Calculations on trigonal Cd3MgSTe3 [P3m1, #156] with r2SCAN yield an electron effective mass m* of 0.16 m0.